r2SCAN+rVV10//rev-vdW-DF2 gives the reaction AlI* → Al* + I* on Al-terminated θ-CuAl2(001) (remark: this method puts whole depositions too far uphill) a ΔrE for separately adsorbed species of -0.36 eV.

a mean-field microkinetic model on RPBE//rev-vdW-DF2 (worse than guessing on published processes) gives Ti(N(CH₃)₂)4/Al(CH₃)₂Cl/H₂ thermal ALD of Al₃Ti on Al-terminated Al₃Ti(110) (doses: 10 Pa for 2 s then 100 Pa for 10 s then 100 Pa for 10 s, with 5 s purges) (remark: this model missed its lab check; the model has no sink for the precursor's carbon, so any that stays limits growth; saturation is unsure, as dense layers rebuild the surface; no growth of Al3Ti, with solid TiC favoured; that may be false, as this functional puts deposition too far uphill; not yet steady) a net Al atom uptake per ALD cycle at 100 °C of -0.021 atoms/nm² and a net Ti atom uptake per ALD cycle at 100 °C of 0.00 atoms/nm².

DFT-r2SCAN gives polar orthorhombic Hf₀.₅Zr₀.₅O₂ (space group 29) with a cation-site Ge fraction of 9.38% (stress-free, one quasi-random Zr15Hf14Ge3O64 cell) (remark: not checked against measurements) an average ion-clamped dielectric constant ε∞ of 4.79.

rev-vdW-DF2 predicts that Ti (single atom) / free-standing pristine 1L 1H-NbS₂ (where it lands) (remark: the same calculation in r2SCAN+rVV10 missed its lab check) has an atom–sheet distance, measured from the sheet's mid-plane of 2.30 angstrom.

DFT-PBEsol gives the band of the C-H stretch of CH bonded to three Si (2 modes per cell) at the reacting site before the step H* + H* → H2(g) (at two neighbouring atoms of a step's edge (C-H and C-H); with very narrow terraces) on H-passivated 4H-SiC(0001) with single-bilayer steps (2.6 nm² cell) a mean internuclear distance r of the bonds taking part in the stretch of 1.110 angstrom.

LAK on r2SCAN geometries predicts that an O atom (bonded to 3 Ga; 2.16 Å from the defect) at interstitial H (charge +1; as a hydroxyl; nearest metals Ga at 2.3 Å, Ga at 2.6 Å, Ga at 2.7 Å, Ga at 2.8 Å and Ga at 2.9 Å) in a-Ga₂O₃ (remark: such values missed their lab check; a learned potential made the glass; includes a lasting rearrangement of the glass) has a C_Q(¹⁷O) of 4.84 MHz.

HSE06-D3(BJ)//r2SCAN+rVV10 predicts that the reaction BuSH → SBu* + H* (by S-H scission, opening one of the surface's Si-O bonds; BuSH = butanethiol) on dried a-SiO₂ with strained, exposed Si sites and 1.4 free OH/nm² (1.45 nm² cell) (remark: r2SCAN+rVV10 missed its lab check on barriers; one patch of a glass that a learned potential made; the slab has a lower form) has an activation energy from the adsorbed state of 0.51 eV and an apparent barrier (transition state vs. separated reactants) of -0.76 eV.

HSE06 on r2SCAN geometries predicts that an O atom (neighbours Ga at 1.82 Å (which has 4 O), Ga at 1.90 Å (3 O), In at 2.14 Å (4 O); 2.92 Å from the defect) at an O vacancy (charge +1; the missing O was bonded to 3 Ga; nearest metals Ga at 1.9 Å, Ga at 2.1 Å, Ga at 2.3 Å, Ga at 3.3 Å and In at 3.4 Å) in a-InGaO (In:Ga = 1:1) (remark: not checked against measurements; a learned potential made the glass; the structure isn't a minimum in HSE06; it may ionize in a larger cell; this form is never the stable one in HSE06) has an A_iso(¹⁷O) of -72.2 MHz, a ¹⁷O HFC tensor principal value of least magnitude of -64.1 MHz, a principal value of A(¹⁷O) with the second-largest magnitude of -64.5 MHz and a ¹⁷O hyperfine tensor eigenvalue of greatest magnitude of -88.0 MHz.

r2SCAN + transition-state theory with a kT/h prefactor predicts that an O vacancy near the interface of amorphous SiO2 on β-Ga2O3(010) (0.8 Å into the β-Ga2O3 from interface 1, total charge +1, reaction: H in the O vacancy → the vacancy + H on a nearby anion) (remark: one path at one site in one model; an end point may not be fully relaxed; not checked against measurements) has a log10 of the zero-point-energy-corrected forward reaction frequency in Hz (s⁻¹) at 125 °C of -8.3 and a log10 of the zero-point-energy-corrected forward reaction frequency in Hz (s⁻¹) at 400 °C of 0.6.

DFT-r2SCAN predicts that C (Fd3̄m) (in tension along [210], other stresses relaxed) (remark: past the first instability in r2SCAN) has a smallest carbon–carbon separation at maximum stress between atoms that were neighbours at zero strain of 1.51 angstrom and a d_max(C–C) at peak stress over the neighbour pairs of the undeformed lattice of 1.82 angstrom.

HSE06-D3(BJ)//r2SCAN+rVV10 predicts that the reaction Si2H6(g) → SiH3* + SiH3* (dissociative adsorption; SiH3 goes to the Si atom and SiH3 to the Ga atom) at the two atoms of one dimer (bare Si and bare Ga) on Si(001)-(2×1):H surface, apart from the reacting sites (2.36 nm² cell) (remark: not checked against measurements) has an adsorption energy before reaction (negative if bound) of -0.61 eV.

HSE06 on r2SCAN+rVV10 geometries gives polar orthorhombic (Pca21) ZrO₂ with Ga on 3.12% of the cation sites and Ta on 3.12% of the cation sites (stress-free, one quasi-random Zr30GaTaO64 cell, lowest unconstrained path found for polarization reversal in 32 formula units) (remark: not checked against measurements) a ferroelectric switching energy barrier of 21.1 meV per formula unit.